* Ag2Te2Se3 (P-1): r2SCAN+rVV10 interband ε_2 at 0.5 eV 34, interband ε_2 at 0.75 eV 31, interband ε_2 at 1 eV 35, interband ε_2 at 1.25 eV 33, interband ε_2 at 1.5 eV 35, interband ε_2 at 2 eV 25
* orthorhombic Nb2N3 (Pnma): r2SCAN interband ε_2 at 0.5 eV 7.9, interband ε_2 at 0.75 eV 5.6, interband ε_2 at 1 eV 3.6, interband ε_2 at 1.25 eV 10, interband ε_2 at 1.5 eV 8.5, interband ε_2 at 2 eV 8.6
* C14 VBe2 (P63/mmc): r2SCAN interband ε_2 at 0.5 eV 65, interband ε_2 at 0.75 eV 50, interband ε_2 at 1 eV 40, interband ε_2 at 1.25 eV 41, interband ε_2 at 1.5 eV 36, interband ε_2 at 2 eV 25
* tetragonal Pd4Cu3In (I4/mmm): r2SCAN interband ε_2 at 0.5 eV 51, interband ε_2 at 0.75 eV 25, interband ε_2 at 1 eV 30, interband ε_2 at 1.25 eV 25, interband ε_2 at 1.5 eV 22, interband ε_2 at 2 eV 17
* AgAu3 (I4/mmm): r2SCAN interband ε_2 at 0.5 eV 48, interband ε_2 at 0.75 eV 26, interband ε_2 at 1 eV 8.7, interband ε_2 at 1.25 eV 4.3, interband ε_2 at 1.5 eV 2.4, interband ε_2 at 2 eV 1.0
* rhombohedral Sc4PdAgGa2 (R-3m): r2SCAN interband ε_2 at 0.5 eV 62, interband ε_2 at 0.75 eV 20, interband ε_2 at 1 eV 13, interband ε_2 at 1.25 eV 14, interband ε_2 at 1.5 eV 13, interband ε_2 at 2 eV 12
* hexagonal ZrAl2 (P63/mmc): r2SCAN interband ε_2 at 3 eV 18, interband ε_2 at 5 eV 12
* orthorhombic Sr2NiRhSn4 (Amm2): r2SCAN interband ε_2 at 3 eV 13, interband ε_2 at 5 eV 8.0
* monoclinic Mg2In6Sn (C2/m): r2SCAN interband ε_2 at 3 eV 5.8, interband ε_2 at 5 eV 1.3
* cubic Sc2CuZn (Fm-3m): r2SCAN interband ε_2 at 0.5 eV 25, interband ε_2 at 0.75 eV 9.3, interband ε_2 at 1 eV 5.8, interband ε_2 at 1.25 eV 11, interband ε_2 at 1.5 eV 11, interband ε_2 at 2 eV 10
* monoclinic Sc3Pd2Ga4 (C2/m): r2SCAN interband ε_2 at 0.5 eV 43, interband ε_2 at 0.75 eV 43, interband ε_2 at 1 eV 49, interband ε_2 at 1.25 eV 28, interband ε_2 at 1.5 eV 23, interband ε_2 at 2 eV 16
* orthorhombic Ba2Cu5Ga4 (Fmmm): r2SCAN interband ε_2 at 3 eV 11, interband ε_2 at 5 eV 5.4
* tetragonal Zr11Sb18 (I-42d): r2SCAN interband ε_2 at 0.5 eV 63, interband ε_2 at 0.75 eV 41, interband ε_2 at 1 eV 30, interband ε_2 at 1.25 eV 20, interband ε_2 at 1.5 eV 19, interband ε_2 at 2 eV 19
* Y6ScSe8 (Fm-3m): r2SCAN+rVV10 interband ε_2 at 3 eV 0.74, interband ε_2 at 5 eV 6.7
* tetragonal CaPdAl5 (P4/mmm): r2SCAN interband ε_2 at 0.5 eV 28, interband ε_2 at 0.75 eV 26, interband ε_2 at 1 eV 19, interband ε_2 at 1.25 eV 25, interband ε_2 at 1.5 eV 29, interband ε_2 at 2 eV 32
* trigonal Y2Mg3Pd4 (P-3m1): r2SCAN interband ε_2 at 0.5 eV 83, interband ε_2 at 0.75 eV 44, interband ε_2 at 1 eV 19, interband ε_2 at 1.25 eV 12, interband ε_2 at 1.5 eV 7.0, interband ε_2 at 2 eV 7.1
* Hf4SnC2Sb (P-6m2): r2SCAN interband ε_2 at 0.5 eV 43, interband ε_2 at 0.75 eV 37, interband ε_2 at 1 eV 31, interband ε_2 at 1.25 eV 28, interband ε_2 at 1.5 eV 22, interband ε_2 at 2 eV 13
* orthorhombic CaNiAl3 (Pnma): r2SCAN interband ε_2 at 3 eV 16, interband ε_2 at 5 eV 7.1
* Sc3Rh2PdGa3 (P-62m): r2SCAN interband ε_2 at 3 eV 14, interband ε_2 at 5 eV 7.5
* Sc5Hf2Zr4 (C2/m): r2SCAN interband ε_2 at 0.5 eV 58, interband ε_2 at 0.75 eV 38, interband ε_2 at 1 eV 33, interband ε_2 at 1.25 eV 27, interband ε_2 at 1.5 eV 22, interband ε_2 at 2 eV 21
* hexagonal ThCd3 (P63/mmc): r2SCAN interband ε_2 at 0.5 eV 53, interband ε_2 at 0.75 eV 58, interband ε_2 at 1 eV 49, interband ε_2 at 1.25 eV 38, interband ε_2 at 1.5 eV 25, interband ε_2 at 2 eV 17
* monoclinic AgCd2GaSe2S2 (Pm): r2SCAN+rVV10 interband ε_2 at 0.5 eV 1.5, interband ε_2 at 0.75 eV 1.5, interband ε_2 at 1 eV 1.3, interband ε_2 at 1.25 eV 1.3, interband ε_2 at 1.5 eV 1.3, interband ε_2 at 2 eV 1.6
* tetragonal CaAgBi2 (P4/mmm): r2SCAN+rVV10 interband ε_2 at 0.5 eV 22, interband ε_2 at 0.75 eV 26, interband ε_2 at 1 eV 17, interband ε_2 at 1.25 eV 9.4, interband ε_2 at 1.5 eV 7.6, interband ε_2 at 2 eV 9.0
* rhombohedral La8As4P3S (R-3m): r2SCAN+rVV10 interband ε_2 at 0.5 eV 0.43, interband ε_2 at 0.75 eV 0.12, interband ε_2 at 1 eV 0.20, interband ε_2 at 1.25 eV 2.6, interband ε_2 at 1.5 eV 6.1, interband ε_2 at 2 eV 7.7